DFT results

## Mg2Cu (#70), (111)-oriented surface
r²SCAN results
work function Φ: 3.59 eV

## Zr2Ir3Si5 (#72), (101)-oriented surface
r²SCAN results
work function Φ: 4.38 eV

## LaVGe3 (#194), (10-10)-oriented surface
PBEsol results
work function Φ: 3.91 eV

## Ni2Te4I (#166), (0001)-oriented surface, no spin
r²SCAN+rVV10 results
work function Φ: 5.72 eV